{"formula": "BN", "sg": "F-43m", "case": "Zn interstitial, q = +2", "xc": "HSE06 hybrid DFT", "remark": "from a small supercell, whose images affect the defect strongly", "Zn–N distance to the 2 nearest N neighbors [Å]": 1.74, "force constant k of the Zn–N stretch (2 nearest N atoms) [eV/Å²]": 28.5, "Zn–N distance (3rd to 4th nearest N atoms) [Å]": 1.91, "radial force constant per pair for the 3rd to 4th shortest Zn–N distances [eV/Å²]": 11.6, "nearest-neighbor Zn–B distance [Å]": 2.01, "Zn–B stretching force constant for the nearest B atom [eV/Å²]": 10.4}
{"formula": "β-Si₃N₄", "case": "Zn at the Si position, q = -2", "xc": "HSE06 hybrid DFT", "remark": "its small supercell probably lowers the symmetry", "Zn–N distance to the 3 nearest N neighbors [Å]": 1.93, "force constant k of the Zn–N stretch (3 nearest N atoms) [eV/Å²]": 9.2, "4th shortest Zn–N interatomic distance [Å]": 1.94, "spring constant along the line from zinc to the 4th closest nitrogen atom [eV/Å²]": 8.6}